Compound  System  Method  Remark  IR intensity per cell with the field normal to the surface [km/mol]
hydroxylated m-HfO2(-111) surface (OH coverage: 2.3 nm⁻² terminal, 2.3 nm⁻² bridging)  band of the O-H stretch of OH bonded to two Hf (one mode per cell) at the reacting site after the step O-H* + O-MoO2Cl* → (O)2MoO2* + HCl (earlier: MoO2Cl2 binds at O-H and loses Cl as HCl), cell area 1.3 nm²  r2SCAN+rVV10  not checked against measurements; other bonds also changed, which the equation doesn't show; the product may have lower forms  34